Computed values

Within PBEsol, harmonic, CsBaP in P4/nmm (element: Ba) is found to have a lowest optical phonon at Γ (negative if imaginary) by PBEsol of 23 cm⁻¹, a highest phonon at Γ without the LO shift by PBEsol of 202 cm⁻¹, a lowest phonon among the waves that double the cell (negative if imaginary) by PBEsol of -13 cm⁻¹, a most imaginary phonon (negative, or 0 if there is none) by PBEsol of -13 cm⁻¹ and a top of the phonon spectrum by PBEsol of 221 cm⁻¹.
Within PBEsol, harmonic, Co₂P in No. 225 is found to have a lowest optical phonon at Γ (negative if imaginary) by PBEsol of 310 cm⁻¹, a highest phonon at Γ without the LO shift by PBEsol of 418 cm⁻¹, a lowest phonon among the waves that double the cell (negative if imaginary) by PBEsol of 177 cm⁻¹, a most imaginary phonon (negative, or 0 if there is none) by PBEsol of 0 cm⁻¹, a top of the phonon spectrum by PBEsol of 443 cm⁻¹ and a mean phonon frequency by PBEsol of 290 cm⁻¹.
Li₃Ti₅O₈ in No. 5 was studied in PBEsol, harmonic, where its lowest optical phonon at Γ (negative if imaginary) by PBEsol equals -47 cm⁻¹, its highest phonon at Γ without the LO shift by PBEsol equals 562 cm⁻¹, its lowest phonon among the waves that double the cell (negative if imaginary) by PBEsol equals -59 cm⁻¹, its most imaginary phonon (negative, or 0 if there is none) by PBEsol equals -77 cm⁻¹ and its top of the phonon spectrum by PBEsol equals 580 cm⁻¹.